Calculated properties

| compound | space group | case | theory | remark | result |
|---|---|---|---|---|---|
| the reaction MoCp2Cl2* + Zn* → MoCp2Cl* + ZnCl* on Mo(110) | - | - | RPBE//rev-vdW-DF2 | the path may rise further; the barrier may be far too high, as the path may not begin at the reactant's lowest pose; only an estimate, as no saddle converged | activation barrier from the separately adsorbed reactants 1.94 eV |
| Sr5Ti4O13 (Ruddlesden-Popper) | - | (001) film clamped to the lattice of SrVO3, space group Ccce, the ideal Ruddlesden-Popper cell's axes a ≤ b, single domain at 0 K and fixed strain | GGA-PBEsol | the same calculation in r2SCAN+rVV10 missed its lab check | mean static permittivity 99.9; static permittivity normal to the film 77.9; static permittivity along a 111; static permittivity along b 111; static permittivity along c 77.9 |
| beta-trisilicon tetranitride | P63/m, hexagonal | strontium-on-silicon substitution | r²SCAN | - | unpaired electrons (charge -1) 1; unpaired electrons (charge -2) 0.0 |
| C2H6/Rh(211) | - | - | rev-vdW-DF2 | - | longest C-H bond length within the adsorbate 1.13 Å; C-C bond length within the adsorbate 1.52 Å |
| Σ5 (670)/(9-20) asymmetric tilt grain boundary with a [001] tilt axis in FCC Al | - | - | r²SCAN | this method missed its lab check | grain boundary energy 0.691 J/m²; excess volume per area 0.51 Å |
| polar orthorhombic (Pca21) Hf0.5Zr0.5O2 with Sr on 3.12% of the cation sites and compensating vacancies on 1.56% of the O sites | - | (001) film at -2% biaxial strain, one quasi-random Zr16Hf15SrO63 cell, single domain, axis 1 the long one and 3 along the polarization as counted from fluorite | r²SCAN | not checked against measurements | elastic constant C44 92 GPa; elastic constant C55 92 GPa; elastic constant C66 133 GPa |
| Cu2O(100) with 5.6 bridging OH/nm² (model of native copper oxide) | - | reaction AcOH → OAc* + H* (by O-H scission; AcOH = acetic acid), 1.43 nm² supercell | optB88-vdW//r2SCAN+rVV10 | not checked against measurements | reaction energy (from the separated reactants to the adsorbed products) -0.43 eV |
| fluorinated wurtzite ZnO(10-10), with 11.9 F per nm² | - | Cl atom (in ClMoO2; bonded to Mo) of reacted MoO2Cl2 (split into ClMoO2 (on F, O and Zn) and Cl (on Zn)), adsorbed at a surface density of 0.75 × 10¹⁴ per cm² | r2SCAN ΔSCF on r2SCAN+rVV10 geometries | not checked against measurements; the surface is metastable, as it has a lower form; other products may be lower | core-level Cl 2p3/2 binding-energy shift (relative to Cl bonded to Mo in gaseous MoO2Cl2) -0.74 eV; initial-state part of the Cl 2p3/2 shift (relative to Cl bonded to Mo in gaseous MoO2Cl2) 0.56 eV; final-state (screening) part of the Cl 2p3/2 shift (relative to Cl bonded to Mo in gaseous MoO2Cl2) -1.30 eV |